HSE06 (relaxed in HSE06) gives H_i defect in amorphous In-Ga-Zn oxide, cation ratio In:Ga:Zn = 1:2:1 (electron chemical potential at the CBM, ½H2 as the reservoir) (remark: a learned potential made the glass; the activation energy is too high, to judge by measurements) a spread (σ) between samples of the lowest formation energy plus long-range migration barrier, charge +1 of 0.15 eV.
DD-PBE0 gives interstitial H in amorphous In-Ga oxide (In:Ga = 1:1) (Fermi level at the conduction band minimum, against ½H2) (remark: a learned potential made the glass; the activation energy is too high, to judge by measurements) a spread (σ) between samples of the lowest formation energy plus long-range migration barrier, charge +1 of 0.13 eV.